| crystal | symmetry | system | functional | remark | result |
|---|---|---|---|---|---|
| an extra Cl atom in amorphous Ta4N | - | in one cell, at the most stable site, with nearby atoms Ta 2.47, Ta 2.54, Ta 2.64, Ta 2.64, Ta 2.70 Å away, without zero-point energy | r2SCAN | not checked against measurements; a most stable site has a host atom moved to another place, and a lower one may have been missed; a learned potential made the glass | energy change per atom on dissolving from Cl<sub>2</sub> gas into the most stable site -0.38 eV |
| anatase TiO2 | I41/amd | F on O's site next to Y on Ti's site, charge +1, spin 1/2, about C2v symmetry, nucleus: Ti with 6 O at 1.82 to 2.14 Å, 2.14 Å from the atom with the most spin, mean of 2 alike | r2SCAN on HSE06 geometries | a lower, rearranged state exists | ⁴⁷Ti quadrupolar coupling constant 27.9 MHz; spin density integrated over the atom's Voronoi cell -0.021 electrons |
| hydroxylated monoclinic HfO<sub>2</sub>(-111) surface (2.3 terminal OH/nm², 2.3 bridging OH/nm²) | - | surface O atom (bonded to 3 Hf, and to Zr of the adsorbate; 1.1 Å below the adsorbate-free surface's top heavy atom) beside the adsorbed product of the step O-H* + ZrCp(NMe2)3 → O-Zr(C5H5)(NMe2)2* + HNMe2, adsorption density 0.76 nm⁻² | r2SCAN on r2SCAN+rVV10 geometries | the product may have lower forms | Bader atomic charge q(O) in the electronic ground state -1.36 e; Q<sub>Bader</sub> of O (final state, incl. core-hole charge) -0.84 e |
| amorphous 4:2:3 indium-gallium-zinc oxide | - | In atom (bonded to 5 O; 3.78 Å from the defect) at an O vacancy with one H 3.4 Å away (charge -1; as H on metal; the missing O was bonded to 1 In, 1 Ga and 2 Zn; the metals nearest to the vacant site are In at 1.4 Å, In at 2.1 Å, In at 2.1 Å, Zn at 3.0 Å and Ga at 3.4 Å) | HSE06 on r2SCAN geometries | such values missed their lab check, which had only other elements; a learned potential made the glass; metals trap two of the electrons, and in HSE06 such forms are almost never as stable as charge +1 | C_Q (e²qQ/h) of ¹¹⁵In -195 MHz |
| monoclinic zirconia | P2<sub>1</sub>/c, monoclinic | pair made of a substitutional La impurity at the Zr site and a substitutional La impurity at the Zr site, charge -1, spin 1/2, about C1 symmetry, nucleus: Zr with 7 O at 2.07 to 2.20 Å, 2.18 Å from the atom with the most spin | HSE06 | this charge is never the stable one; the isotropic part is numerically unsure by about 3 MHz; the isotropic part lacks core polarization | zirconium-91 principal hyperfine coupling (smallest in magnitude) 10.1 MHz; zirconium-91 principal hyperfine coupling (intermediate in magnitude) 11.5 MHz; ⁹¹Zr principal hyperfine coupling constant of largest magnitude 12.4 MHz |
| IGZO (InGaZnO<sub>4</sub>) | P2/m, monoclinic | pair made of a substitutional Mg impurity at the Zn site and a vacant Zn site, ordered cations, spin moment of 1 μB in the -1 charge state and 0 μB in the -2 charge state | HISS | one charge is never the lowest (negative U); the carrier changes its orbital on the way; from an extrapolated curve; such barriers missed their lab check, and real ones can be far lower | ΔE<sub>b</sub> for hole capture, q = -2 (classical, from potential energy curves along the configuration coordinate) 0.02 eV |
| the reaction N2O* → N2* + O* on Ru(0001) precovered with 1.3 PhEt per nm² | - | 1.59 nm² cell, PhEt: ethylbenzene | harmonic transition-state theory on optB88-vdW//rev-vdW-DF2 | the same calculation in rev-vdW-DF2 missed its lab check on clean surfaces' barriers | 200 °C forward rate constant, log10(k/s⁻¹) 12.2; 300 °C forward rate constant, log10(k/s⁻¹) 12.4; 400 °C forward rate constant, log10(k/s⁻¹) 12.5; lg(k<sub>rev</sub>/s⁻¹) at 300 °C, site-normalised, unit coverages -12.4; log10 γ (reaction probability per gas-phase collision with the surface, no blocking by the layer, 300 °C) 0.0 |
| fluorine at the coincidence interface joining Ru(0001) to a graphene bilayer | - | most open Ru site, substitutional, solute density 1 per 0.82 nm², matching ratio 13:16 surface cells, θ = 13.9°, graphene strain of -1% and -1% | r2SCAN+rVV10 | not checked against measurements; an idealized interface, with no sites tried inside the graphene; the solute relaxes over 1 Å off that site | ΔE<sub>seg</sub> (bulk Ru substitutional reference, negative = exothermic segregation) -3.42 eV |